{"formula": "Al2 Ba3 S6", "sg": "C2/c", "xc": "r2SCAN+rVV10 and r2SCAN", "ν of the strongest IR band [cm^-1]": 485, "integrated intensity of the strongest infrared absorption band [km/mol]": 736, "total infrared absorption intensity [km/mol]": 4259, "largest ωLO among the polar modes [cm^-1]": 521}
{"formula": "As1 H1 Mn2 O5", "sg": "Pnnm", "xc": "r2SCAN+U and HSE06", "ν of the strongest IR band [cm^-1]": 778, "integrated intensity of the strongest infrared absorption band [km/mol]": 762, "total infrared absorption intensity [km/mol]": 4516, "largest ωLO among the polar modes [cm^-1]": 3752}
{"formula": "Ba6Y2PtRu3O18", "sg": "P3m1", "xc": "r2SCAN and HSE06", "ν of the strongest IR band [cm^-1]": 608, "integrated intensity of the strongest infrared absorption band [km/mol]": 5722, "total infrared absorption intensity [km/mol]": 30648, "largest ωLO among the polar modes [cm^-1]": 800}
{"formula": "As3 In4 P1", "sg": "P-43m", "xc": "r2SCAN+rVV10 and r2SCAN", "ν of the strongest IR band [cm^-1]": 216, "integrated intensity of the strongest infrared absorption band [km/mol]": 1184, "total infrared absorption intensity [km/mol]": 2174, "largest ωLO among the polar modes [cm^-1]": 314}
{"formula": "Ca1 O4 Zn3", "sg": "Cm", "xc": "r²SCAN", "ν of the strongest IR band [cm^-1]": 344, "integrated intensity of the strongest infrared absorption band [km/mol]": 954, "total infrared absorption intensity [km/mol]": 4221, "largest ωLO among the polar modes [cm^-1]": 591}
{"formula": "SrCa2Ti2O7", "sg": "I4/mmm", "xc": "r²SCAN", "ν of the strongest IR band [cm^-1]": 50, "integrated intensity of the strongest infrared absorption band [km/mol]": 5312, "total infrared absorption intensity [km/mol]": 20292, "largest ωLO among the polar modes [cm^-1]": 791}
{"formula": "In1 Se3", "sg": "P1", "xc": "r2SCAN+rVV10 and r2SCAN", "ν of the strongest IR band [cm^-1]": 175, "integrated intensity of the strongest infrared absorption band [km/mol]": 63.3, "total infrared absorption intensity [km/mol]": 524, "largest ωLO among the polar modes [cm^-1]": 239}
{"formula": "Cu2 In2 S5 Zn1", "sg": "Cm", "xc": "r²SCAN", "ν of the strongest IR band [cm^-1]": 234, "integrated intensity of the strongest infrared absorption band [km/mol]": 435, "total infrared absorption intensity [km/mol]": 2492, "largest ωLO among the polar modes [cm^-1]": 351}